a-InZnO (In:Zn = 1:2), O atom (of a hydroxyl; neighbours Zn at 2.05 Å (which has 4 O), Zn at 2.10 Å (5 O), In at 2.30 Å (6 O); H at 0.969 Å; 0.97 Å from the defect) at interstitial H (charge +1; as a hydroxyl; nearest metals Zn at 2.4 Å, Zn at 2.5 Å, Zn at 2.6 Å, Zn at 2.7 Å and In at 2.7 Å), 1 eV broadening, energies calibrated against the measured ZnO peak
functional: r²SCAN with half a core hole
remark: such values missed their lab check; a learned potential made the glass
onset of the O K-edge absorption (where the cross-section reaches 0.25 Mb): 533.42 eV
centroid of the O K-edge absorption (over 528 to 548 eV): 539.95 eV
peak energy of the O K-edge absorption (1st of 4 peaks): 535.1 eV
peak energy of the O K-edge absorption (2nd of 4 peaks): 539.4 eV
peak energy of the O K-edge absorption (3rd of 4 peaks): 543.5 eV
peak energy of the O K-edge absorption (4th of 4 peaks): 546.0 eV

amorphous phase of In-Ga-Zn-O with 2:1:3 cation stoichiometry, O atom (neighbours Ga at 1.87 Å (which has 5 O), Zn at 1.97 Å (4 O), In at 2.18 Å (6 O), In at 2.49 Å (6 O)), quenched sample no. 6, free of defects, convolved with a 1 eV broadening function, energies calibrated on the observed peak of ZnO
functional: LAK with a full core hole on r²SCAN geometries
remark: such values missed their lab check; a learned potential made the glass
onset of the O K-edge absorption (where the cross-section reaches 0.25 Mb): 531.60 eV
centroid of the O K-edge absorption (over 528 to 548 eV): 539.09 eV
peak energy of the O K-edge absorption (1st of 5 peaks): 534.6 eV
peak energy of the O K-edge absorption (2nd of 5 peaks): 537.4 eV
peak energy of the O K-edge absorption (3rd of 5 peaks): 540.6 eV
peak energy of the O K-edge absorption (4th of 5 peaks): 543.8 eV

amorphous InGaZnO4 cooled from the melt at 3 K/ps, O atom (neighbours Ga at 1.74 Å (which has 3 O), Zn at 1.95 Å (4 O), Zn at 2.00 Å (4 O); 3.03 Å from the defect) at an O vacancy (charge +2; the missing O was bonded to 1 In, 1 Ga and 1 Zn; nearest metals Zn at 2.2 Å, Ga at 2.5 Å, In at 2.7 Å, Ga at 3.2 Å and In at 3.4 Å), 1 eV broadening, energies calibrated against the measured ZnO peak
functional: LAK with a full core hole on r²SCAN geometries
remark: such values missed their lab check; a learned potential made the glass
onset of the O K-edge absorption (where the cross-section reaches 0.25 Mb): 530.90 eV
centroid of the O K-edge absorption (over 528 to 548 eV): 538.62 eV
peak energy of the O K-edge absorption (1st of 4 peaks): 532.6 eV
peak energy of the O K-edge absorption (2nd of 4 peaks): 534.8 eV
peak energy of the O K-edge absorption (3rd of 4 peaks): 536.8 eV
peak energy of the O K-edge absorption (4th of 4 peaks): 543.2 eV

amorphous In-Zn oxide (In:Zn = 1:5), O atom (neighbours Zn at 1.96 Å (which has 4 O), Zn at 2.03 Å (4 O), Zn at 2.03 Å (4 O), In at 2.16 Å (5 O)), defect-free, quenched sample 6, rearranged to a lower form, 1 eV broadening, energy scale calibrated to ZnO's measured peak
functional: LAK with a full core hole on r²SCAN geometries
remark: such values missed their lab check; a learned potential made the glass
onset of the O K-edge absorption (where the cross-section reaches 0.25 Mb): 531.81 eV
centroid of the O K-edge absorption (over 528 to 548 eV): 538.67 eV
peak energy of the O K-edge absorption (1st of 4 peaks): 533.8 eV
peak energy of the O K-edge absorption (2nd of 4 peaks): 536.5 eV
peak energy of the O K-edge absorption (3rd of 4 peaks): 539.0 eV
peak energy of the O K-edge absorption (4th of 4 peaks): 543.3 eV

amorphous phase of In-Ga-Zn-O with 3:1:2 cation stoichiometry, O atom (neighbours Ga at 1.94 Å (which has 4 O), In at 2.22 Å (5 O), In at 2.22 Å (5 O), In at 2.30 Å (6 O); 1.67 Å from the defect) at an O vacancy (charge +2; the missing O was bonded to 2 In, 1 Ga and 1 Zn; nearest metals In at 2.0 Å, Ga at 2.1 Å, In at 2.6 Å, Zn at 2.8 Å and Zn at 3.2 Å), 1 eV broadening, energies calibrated against the measured ZnO peak
functional: r²SCAN with a full core hole
remark: such values missed their lab check; a learned potential made the glass; includes a lasting rearrangement of the glass
onset of the O K-edge absorption (where the cross-section reaches 0.25 Mb): 532.11 eV
centroid of the O K-edge absorption (over 528 to 548 eV): 537.95 eV
peak energy of the O K-edge absorption (1st of 2 peaks): 533.6 eV
peak energy of the O K-edge absorption (2nd of 2 peaks): 539.6 eV

a-InZnO (In:Zn = 2:1), O atom (neighbours In at 2.00 Å (which has 4 O), In at 2.08 Å (5 O), In at 2.11 Å (5 O)), quenched sample no. 7, free of defects, convolved with a 1 eV broadening function, energies calibrated on the observed peak of ZnO
functional: LAK with a full core hole on r²SCAN geometries
remark: such values missed their lab check; a learned potential made the glass
onset of the O K-edge absorption (where the cross-section reaches 0.25 Mb): 530.71 eV
centroid of the O K-edge absorption (over 528 to 548 eV): 538.27 eV
peak energy of the O K-edge absorption (the only peak): 536.4 eV

amorphous In-Zn oxide (In:Zn = 5:1), O atom (neighbours In at 2.14 Å (which has 6 O), In at 2.16 Å (6 O), In at 2.17 Å (5 O), In at 2.21 Å (5 O); 3.04 Å from the defect) at an O vacancy (charge 0; the missing O was bonded to 3 In; nearest metals In at 2.3 Å, In at 2.3 Å, In at 2.4 Å, In at 2.8 Å and In at 3.2 Å), 1 eV broadening, energy scale calibrated to ZnO's measured peak
functional: LAK with a full core hole on r²SCAN geometries
remark: such values missed their lab check; a learned potential made the glass
onset of the O K-edge absorption (where the cross-section reaches 0.25 Mb): 531.48 eV
centroid of the O K-edge absorption (over 528 to 548 eV): 538.53 eV
peak energy of the O K-edge absorption (1st of 3 peaks): 533.6 eV
peak energy of the O K-edge absorption (2nd of 3 peaks): 537.6 eV
peak energy of the O K-edge absorption (3rd of 3 peaks): 540.4 eV

amorphous phase of In-Ga-Zn-O with 1:3:2 cation stoichiometry, O atom (neighbours Zn at 1.91 Å (which has 4 O), Zn at 1.94 Å (4 O), Zn at 1.97 Å (4 O), Zn at 2.01 Å (5 O)), quenched sample no. 5, free of defects, convolved with a 1 eV broadening function, energies calibrated on the observed peak of ZnO
functional: r²SCAN with a full core hole
remark: such values missed their lab check; a learned potential made the glass
onset of the O K-edge absorption (where the cross-section reaches 0.25 Mb): 532.12 eV
centroid of the O K-edge absorption (over 528 to 548 eV): 539.03 eV
peak energy of the O K-edge absorption (1st of 4 peaks): 534.8 eV
peak energy of the O K-edge absorption (2nd of 4 peaks): 536.9 eV
peak energy of the O K-edge absorption (3rd of 4 peaks): 540.4 eV
peak energy of the O K-edge absorption (4th of 4 peaks): 542.2 eV